Computed values

## HgC4N2H4Br2 (C2/m), (100) face, 11.9 Å thick layer
LDA results
remark: doubtful: it includes the strain energy of another functional's geometry
γ_surf: 0.10 J m-2

## MgCdS2 (Pna21), (010) surface, 12.2 Å film
r2SCAN results
ionisation energy: 6.63 eV